formula, system, theory, calculated band gap [eV]
PbFCl-type ClFSr, "(100)-oriented surface, t_film = 4.2 Å", GGA-PBE, 5.64